{"compound": "a-SiO₂ with an OH site density of 4.1 sites/nm²", "system": "tricarbonyl(1,3-cyclohexadiene)ruthenium adsorbed on a full inhibitor layer of (dimethylamino)trimethylsilane (bound by SiMe3(NMe2) + H* → SiC3H9* + C2H7N; 2.8 per nm²), 1.45 nm² supercell", "method": "HSE06-D3(BJ)//r²SCAN+rVV10", "remark": "not checked against measurements; one patch of a glass that a learned potential made; the slab has a lower form", "molecular adsorption energy (negative if bound) [eV]": -0.57}